Calculated properties

We ran PET-OMat-S (machine-learned potential) on B8 Nb1 Sr2 Ti1 (Immm, No. 71) and found that its polycrystalline shear wave velocity is 5.856 km/s and its Debye temperature (elastic) is 856.4 K.